Mg3 O4 V1 (No. 221), temperature: 300 / Boltzmann equation in the hybrid HSE06 / average phonon broadening relative to mode frequency at room temperature from the BTE with the HSE06 hybrid functional: 0.73 % / relative weight of the Wigner coherence term in κ_lat at room temperature (BTE with the HSE06 hybrid functional): 1.37 %
Ca3V2O8 (tricalcium divanadate) (No. 15), temperature: 300 / Boltzmann equation in the hybrid HSE06 / average phonon broadening relative to mode frequency at room temperature from the BTE with the HSE06 hybrid functional: 8.10 %